DFT results

At the transition-state theory on r²SCAN+rVV10 level, a single Ti adatom at a close-packed step of Pt(100) (remark: this method missed its lab check on barriers; the adatom is metastable, as it's lower once it enters or rearranges the surface; the program warned about an electronic state; the prefactor is assumed, and may be tenfold off) shows a rate constant k(25 °C) per path for descent of the step by the exchange mechanism of 1.2e+06 s⁻¹, a rate constant k(100 °C) per path for descent of the step by the exchange mechanism of 2.4e+07 s⁻¹, a rate constant k(250 °C) per path for descent of the step by the exchange mechanism of 7.5e+08 s⁻¹ and a rate constant k(400 °C) per path for descent of the step by the exchange mechanism of 5.1e+09 s⁻¹.
According to r²SCAN+rVV10//rev-vdW-DF2, adsorbed SiF on the silicon-terminated (210) surface of HfSi (indexed with b < c < a) (remark: the same calculation in rev-vdW-DF2 missed its lab check; some starts fell apart, so it may be short-lived) has a formation energy relative to HF(g), SiH4(g) and H2(g) of -1.12 eV.
According to ωB97X-D3(BJ), gaseous CoCp(py)⁺ (quartet, cation of: (cyclopentadienyl)(pyridine)cobalt) has a shortest central atom–ligand distance d(Co–C) of 2.124 Å, a max. central atom-ligand distance d(Co-C) of 2.252 Å, an interatomic distance d(Co-N) of 1.985 Å and a Cp(centroid)–Co–N angle of 148 deg.
According to LAK on r²SCAN geometries, an O atom (bonded to 2 In and 1 Ga at 1.80 to 2.14 Å) in amorphous oxide of In and Ga in the atomic ratio 1:5 (pristine, quenched model 5) (remark: such values missed their lab check; a learned potential made the glass) has a ¹⁷O NMR quadrupolar coupling parameter C_Q of 4.78 MHz.